Calculated properties

Task: estimate the rev-vdW-DF2 result for clean c-TaN(100) substrate, distorted, after CHF₃ adsorption (molecular adsorption, coverage 0.65 nm⁻²) (remark: the thin slab distorts; the surface is metastable, as it has a lower form).
Answer: minimum F-Ta distance between adsorbate F and surface Ta 2.54 angstrom

Q: What does r2SCAN+rVV10 give for HF adsorbate on a clean TaC(100) substrate (molecular adsorption, coverage 0.78 nm⁻²) (remark: at best metastable, as a reacted form is lower in r2SCAN+rVV10)?
A: The minimum F-Ta distance between adsorbate F and surface Ta is 2.42 angstrom and the largest change in fluorine-hydrogen bond length on adsorption is 0.053 angstrom.